Computed values

compound & symmetry & system & theory & remark & result \\
\hline
CoPt$_2$Ni$_2$Si$_4$ (cobalt platinum nickel silicide) & P3m1, No. 156 & (11$\bar{2}$0) slab, 7.8 Å film & HISS & - & density of states within about 0.2 eV of the Fermi level 0.323 states/eV per atom \\
Ca$_4$PBr$_5$(0 1 0) slab & C2/m, No. 12 & 4.2 Å film & r2SCAN+SOC & - & electron affinity 2.62 eV \\
V-Cr compound VCr$_3$ & P4/mmm, No. 123 & neutral oxygen at an interstitial site (O$_{i}$), 32-atom cell, V-rich & r2SCAN & - & defect formation energy -1.32 eV \\
B$_5$N$_3$P$_2$ & R3m, No. 160 & neutral phosphorus-on-nitrogen antisite defect (P$_{N}$) (site 1 of 3), 40-atom cell & evGW0@r2SCAN & - & calculated widest gap near the Fermi level 0.830 eV; calculated gap between filled and empty levels 0.830 eV \\
Ag5SnP2Se8 & P1 & far pair & LDA & doubtful: it includes the strain energy of another functional's geometry & interaction energy of the pair (negative for attraction) -0.608 eV \\
CoCl$_3$ (cobalt chloride) & - & neutral missing chlorine atom (v$_{Cl}$) in a sheet, 32-atom cell & LDA & doubtful & ionization energy 5.95 eV \\
BaAg$_3$Sb$_2$ (barium silver antimonide) & P$\bar{1}$, No. 2 & - & r2SCAN & - & density of states within about 0.4 eV of the Fermi level 0.219 states/eV per atom \\
Hf$_2$CrN$_3$ (hafnium chromium nitride) & I4/mmm, No. 139 & (0 0 1) slab, 13.1 Å film & r2SCAN & - & work function 2.08 eV \\
La$_3$Pt$_3$P$_2$ (lanthanum platinum phosphide) & Cmcm, No. 63 & (0 0 1) slab, 7.7 Å film & r2SCAN & - & calculated band gap 0.00 eV \\
La-Pt-Ag compound La$_4$Pt$_3$Ag & Pmm2, No. 25 & - & optB88-vdW & - & density of states within about 0.4 eV of the Fermi level 0.780 states/eV per atom \\
Zr-Ti-Zn compound Zr$_3$Ti$_2$Zn & - & (110)-cut slab, about 9 Å thick, with Hf for the outermost Ti & r2SCAN & - & net moment 0.25 μB/atom \\
Pt-Pd compound Pt$_2$Pd$_7$ & P$\bar{6}$2m, No. 189 & (10$\bar{1}$0) slab, 6.6 Å film & HISS & - & work function 5.69 eV \\
Pt2S3Se & - & neutral S vacancy (site 1 of 3) in a sheet, 36-atom cell & HSE06 & - & calculated widest gap near the Fermi level 1.095 eV; calculated gap between filled and empty levels 1.095 eV \\
UAsS & I4/mmm, No. 139 & neutral missing arsenic atom (v$_{As}$), 30-atom cell & PBEsol+SOC & doubtful & density of states within about 0.4 eV of the Fermi level 1.470 states/eV per atom; net spin moment of the cell 13.95 μB; largest spin moment on one atom 1.344 μB; largest orbital moment on one atom, in size 1.783 μB \\
Ru-Co-Ag-Al compound Ru$_3$CoAgAl$_5$ & Cm, No. 8 & substitutional nickel on the ruthenium site (Ni$_{Ru}$) (next to 1 Ag, 7 Al, 2 Co and 4 Ru), 1 in 9 & PBEsol & - & density of states within about 0.4 eV of the Fermi level 0.561 states/eV per atom; spin polarisation near the Fermi level -26.87 %; net spin moment of the cell 6.471 μB; largest spin moment on one atom 1.724 μB \\
Bi3InSb2Te9 & - & neutral Te vacancy (site 2 of 9) in a sheet, 30-atom cell & MS1 & doubtful & electron affinity 4.50 eV \\